According to r2SCAN molecular dynamics, one impact of a neutral 25 eV Ar atom on Cl-passivated Si(100) (2×1), one Cl per dimer atom, after 3.4 per nm² of Cl-to-F exchange (incident along the normal, aimed at a point 0.1 Å from the highest Si atom, on a line that passes 0.58 Å from F 1.5 Å above the top and 0.10 Å from Si at the top, slab at 0 K, depths below the host's highest atom, negative above it) (remark: one trajectory, not a mean) has a projectile dNN (t = 1.2 fs) of 3.24 Å, a projectile dNN (t = 7.1 fs) of 2.60 Å, a projectile dNN (t = 13.1 fs) of 1.99 Å, a projectile dNN (t = 19.7 fs) of 1.58 Å, a projectile dNN (t = 21.3 fs) of 1.58 Å and a projectile dNN (t = 30.3 fs) of 2.26 Å.
At the r2SCAN molecular dynamics level, one impact of a neutral 50 eV Ar atom on α-quartz SiO2(0001) with 9.7 geminal silanols per nm² and an OH-for-Cl exchange density of 9.7 nm⁻² (incident along the normal, aimed at a point 0.1 Å from the highest Si atom, on a line that passes 1.31 Å from Cl 1.5 Å above the top and 0.10 Å from Si at the top, slab at 0 K, depths below the host's highest atom, negative above it) (remark: one trajectory, not a mean) shows a projectile dNN (t = 28.1 fs) of 1.58 Å, a projectile dNN (t = 30.6 fs) of 1.61 Å, a projectile dNN (t = 51.4 fs) of 1.99 Å, a projectile dNN (t = 96.8 fs) of 3.67 Å, a projectile dNN (t = 119.3 fs) of 3.65 Å and a projectile dNN (t = 166.5 fs) of 3.99 Å.
According to r2SCAN molecular dynamics, one impact of a neutral 75 eV Ar atom on fluorinated monoclinic HfO2(-111), with 18.3 F per nm² (incident along the normal, aimed at a point 0.1 Å from the highest atom, which is F, on a line that passes 0.08 Å from F 1.8 Å above the top and 0.69 Å from Hf at the top, slab at 0 K, depths below the host's highest atom, negative above it) (remark: one trajectory, not a mean) has a projectile dNN (t = 0.7 fs) of 3.22 Å, a projectile dNN (t = 4.1 fs) of 2.57 Å, a projectile dNN (t = 7.5 fs) of 1.93 Å, a projectile dNN (t = 11.1 fs) of 1.36 Å, a projectile dNN (t = 14.6 fs) of 1.14 Å and a projectile dNN (t = 16.5 fs) of 1.23 Å.
According to r2SCAN molecular dynamics, one impact of a neutral 25 eV Xe atom on Mo(110), with half a layer of O in threefold hollows (2×1) (incident along the normal, on a line that passes 0.97 Å from Mo 0.1 Å below the top and 1.70 Å from Mo at the top, slab at 0 K, depths below the host's highest atom, negative above it) (remark: one trajectory, not a mean) has a projectile dNN (t = 1.3 fs) of 4.07 Å, a projectile dNN (t = 11.6 fs) of 3.59 Å, a projectile dNN (t = 22.3 fs) of 3.14 Å, a projectile dNN (t = 33.1 fs) of 2.72 Å, a projectile dNN (t = 44.3 fs) of 2.16 Å and a projectile dNN (t = 52.2 fs) of 1.96 Å.
According to r2SCAN molecular dynamics, one impact of a neutral 5 eV Cl atom on pristine amorphous InGaZnO4 surface (incident along the normal, aimed at a point 0.1 Å from the highest In atom, on a line that passes 1.69 Å from O at the top and 0.10 Å from In 1.2 Å below the top, slab at 0 K, depths below the host's highest atom, negative above it) (remark: one trajectory, not a mean; a learned potential made the glass) has a projectile dNN (t = 91.3 fs) of 3.28 Å, a projectile dNN (t = 130.3 fs) of 3.47 Å and a projectile dNN (t = 171.7 fs) of 3.51 Å.
At the r2SCAN molecular dynamics level, one impact of a neutral 50 eV Ar atom on β-Si3N4(0001) with 6.0 NH2 and 6.0 NH per nm² after 6.0 NH2 per nm² were exchanged for Cl (incident along the normal, aimed at a point 0.1 Å from the highest Si atom, on a line that passes 1.00 Å from Cl 1.7 Å above the top and 0.10 Å from Si 0.1 Å below the top, slab at 0 K, depths below the host's highest atom, negative above it) (remark: one trajectory, not a mean) shows a projectile dNN (t = 0.8 fs) of 3.66 Å, a projectile dNN (t = 5 fs) of 3.04 Å, a projectile dNN (t = 9.2 fs) of 2.44 Å, a projectile dNN (t = 13.4 fs) of 1.91 Å, a projectile dNN (t = 18.8 fs) of 1.59 Å and a projectile dNN (t = 25.3 fs) of 2.08 Å.